According to LAK, Ti3Nb2N5 (space group #166) has a D(E) averaged from about 0.2 eV below to about 0.2 eV above EF of 0.420 states/eV per atom.